Calculated properties

1. [Ga(NH3)6]³⁺ complex in water, octahedral, S = 0: B3LYP-D4/C-PCM with 12 explicit outer waters average Ga–NH3 bond length 2.102 Å, count of donated hydrogen bonds to outer-sphere water 10, number of H-bonds accepted by the solute from the outer waters 0.00